the study of adsorption in HSE06+D4 (starting from r²SCAN's structures) run on barium hafnium oxide (Ba3Hf2O7) (I4/mmm), (001) face finished: adsorption energy of H2O by HSE06+D4 = -0.97 eV, adsorption energy of NH3 by HSE06+D4 = -0.67 eV, adsorption energy of H2O less that of NH3 by HSE06+D4 = -0.30 eV
the study of adsorption in HSE06+D4 (starting from r²SCAN's structures) run on ilmenite-type zinc metagermanate, (0001) face, slab: large finished: adsorption energy of H2O by HSE06+D4 = -0.82 eV, adsorption energy of NH3 by HSE06+D4 = -1.10 eV, adsorption energy of H2O less that of NH3 by HSE06+D4 = 0.28 eV
the study of adsorption in HSE06+D4 (starting from r²SCAN's structures) run on inverse trirutile Cr2WO6 (P42/mnm), (001) face finished: adsorption energy of H2O by HSE06+D4 = -1.47 eV, adsorption energy of NH3 by HSE06+D4 = -1.53 eV, adsorption energy of H2O less that of NH3 by HSE06+D4 = 0.06 eV
the study of adsorption in HSE06+D4 (starting from r²SCAN's structures) run on strontium nickel oxide (SrNi4O8) (R-3m), (0001) face, slab: large finished: adsorption energy of H2O by HSE06+D4 = -1.48 eV
the study of adsorption in HSE06+D4 (starting from r²SCAN's structures) run on double perovskite Ba2NiMoO6, (111) face finished: adsorption energy of H2O by HSE06+D4 = -0.70 eV
the study of adsorption in HSE06+D4 (starting from r²SCAN's structures) run on magnesium nickel oxide (Mg3NiO4) (I4/mmm), (100) face finished: adsorption energy of H2O by HSE06+D4 = -0.62 eV, adsorption energy of NH3 by HSE06+D4 = -0.64 eV, adsorption energy of H2O less that of NH3 by HSE06+D4 = 0.03 eV